First-principles data

monoclinic hafnium oxide (space group P2₁/c), Nb–Ba complex (Nb_Hf–Ba_Hf), charge 0, spin 1/2, about C1 symmetry, nucleus: Nb with 7 O at 1.82 to 2.28 Å, part of the defect, 4.68 Å from the atom with the most spin / PBEsol on HSE06 geometries (remark: transition-metal guests' couplings missed their lab check; this charge is never the stable one) / ⁹³Nb isotropic hyperfine coupling constant -0.48 MHz / dipolar ⁹³Nb hyperfine coupling T (A∥ = A_iso + 2T) 0.19 MHz
monoclinic zirconia, H–Nb complex (Hᵢ–Nb_Zr), charge +1, spin 1/2, about C1 symmetry, nucleus: Nb with 7 O at 2.05 to 2.21 Å and 1 H at 2.34 Å, part of the defect and with the most spin / DD-PBE0 on HSE06 geometries (remark: transition-metal guests' couplings missed their lab check; much of the isotropic part may be the PAW potential's error; the PAW potential put a test molecule's isotropic part far off; the orbital term is left out, and may be large) / ⁹³Nb isotropic hyperfine coupling constant -244 MHz
zinc-blende SiGe (space group F-43m), Nb on Si's site, an ordered alloy, charge 0, spin 1/2, about D2d symmetry, nucleus: Nb with 4 Ge at 2.54 Å, part of the defect and with the most spin / PBEsol on HSE06 geometries (remark: transition-metal guests' couplings missed their lab check; much of the isotropic part may be the PAW potential's error; the PAW potential put a test molecule's isotropic part far off; the orbital term is left out, and may be large) / ⁹³Nb isotropic hyperfine coupling constant 19.5 MHz